Computed values

CoPb$_2$Ge$_2$O$_7$ (P$\bar{4}$2$_1$m, No. 113)
functional: PBE+U
ΔE$_f$: -1.82 eV/atom

SnSi$_7$C$_4$Ge$_4$ (P3m1, No. 156)
functional: PBE
remark: doubtful: it includes the strain energy of another functional's geometry
ΔE$_f$: 0.39 eV/atom

Ti4RhAl7 (Pmmm)
functional: PBE
ΔE$_f$: -0.48 eV/atom

Al2NP (P3m1)
functional: PET-OMat-S (machine-learned potential)
ΔE$_f$: -0.71 eV/atom

Sn$_2$NbSTe$_4$Se, 2D sheet
functional: PBEsol
ΔE$_f$: -0.27 eV/atom

WSiC2 (Cm)
functional: PBE
remark: doubtful: it includes the strain energy of another functional's geometry
ΔE$_f$: 0.30 eV/atom

HfFe$_2$BaO$_6$ (R3, No. 146)
functional: PBEsol
ΔE$_f$: -2.29 eV/atom

Sr$_2$OF$_2$ (Cmmm, No. 65)
functional: SevenNet-0+D3(BJ) (machine-learned potential)
ΔE$_f$: -3.29 eV/atom

WTaTiSi$_6$ (P2, No. 3)
functional: WC
remark: doubtful: it includes the strain energy of another functional's geometry
ΔE$_f$: -0.52 eV/atom

Cd$_2$SnSe$_2$Te (P$\bar{3}$m1, No. 164)
functional: SevenNet-l3i5 (machine-learned potential)
ΔE$_f$: -0.39 eV/atom

RuWN$_2$ (Pmm2, No. 25)
functional: PBEsol
remark: doubtful: it includes the strain energy of another functional's geometry
ΔE$_f$: 0.08 eV/atom

ZrO$_2$ (C2/m, No. 12)
functional: LDA
remark: doubtful: it includes the strain energy of another functional's geometry
ΔE$_f$: -3.75 eV/atom
measured: ZrO2 (phase not stated): formation enthalpy -3.804 eV/atom (298 K)

BiSbSe$_4$ (Cmcm, No. 63)
functional: r²SCAN
ΔE$_f$: -0.08 eV/atom

ReSSe (R3m)
functional: r²SCAN
remark: doubtful: it includes the strain energy of another functional's geometry
ΔE$_f$: -0.20 eV/atom

Al$_5$GaN$_3$As$_3$ (P3m1, No. 156)
functional: PET-OMat-S (machine-learned potential)
ΔE$_f$: -0.47 eV/atom

Al$_8$Mn$_4$Ti (I4/mmm, No. 139)
functional: MACE-MPA-0 (machine-learned potential)
ΔE$_f$: -0.31 eV/atom

WTaS$_4$ (P$\bar{6}$m2, No. 187)
functional: rVV10
ΔE$_f$: -1.01 eV/atom

Ni$_2$CoFe (C2/m, No. 12)
functional: LAK
remark: doubtful: it includes the strain energy of another functional's geometry
ΔE$_f$: 0.09 eV/atom

Hf2S2SeTe (P3m1)
functional: PBE+D3(BJ)
ΔE$_f$: -1.37 eV/atom

Ge$_2$Sb$_2$S$_5$ (Cm, No. 8)
functional: LDA
remark: doubtful: it includes the strain energy of another functional's geometry
ΔE$_f$: -0.29 eV/atom

TlVC2 (R3m, #160)
functional: r²SCAN
remark: doubtful: it includes the strain energy of another functional's geometry
ΔE$_f$: 0.84 eV/atom

CuSbS2 (R3m)
functional: revTPSS
remark: doubtful: it includes the strain energy of another functional's geometry
ΔE$_f$: 0.05 eV/atom
measured: CuSbS2 (Pnma): formation enthalpy -119 kJ/mol (298 K, EMF)

TiZrZn$_2$O$_6$ (R3, No. 146)
functional: PBE
ΔE$_f$: -2.46 eV/atom

TaC (P6$_3$mc, No. 186), P63mc starting geometry (form 2)
functional: PET-OMAD-S (machine-learned potential)
ΔE$_f$: -0.06 eV/atom
measured: TaC (Fm-3m): formation enthalpy -144.1 kJ/mol (298 K)